First-principles data

r2SCAN run on Tl₄HgPu₃O₁₂ (thallium mercury plutonium oxide) in Im-3m finished: Pu–O nearest-neighbor distance = 1.91 Å, Hg–O nearest-neighbor distance = 2.39 Å, Tl–O nearest-neighbor distance = 3.04 Å
r2SCAN+rVV10 run on C₁₃H₁₈N₆O in P-1 finished: H–O nearest-neighbor distance = 0.99 Å, C–H nearest-neighbor distance = 1.08 Å, C–N nearest-neighbor distance = 1.27 Å